Computed values

compound & symmetry & method & remark & Rb$_{2}$TlInO$_{4}$–Cs$_{2}$TlInO$_{4}$ mixing energy (P2/m endmembers as reference) [meV atom⁻¹] \\
\hline
CsRbTlInO$_{4}$ & P2/m & PBEsol+D3(BJ) & doubtful: it includes the strain energy of another functional's geometry & 0.205 \\